Computed values

tetragonal hafnium oxide, strained +5.4% in shear between [001] and [110]
functional: M06-2X
calculated band gap: 9.38 eV
experimental value: unstrained HfO2 (phase not stated): band gap 5.68 eV (approximate value)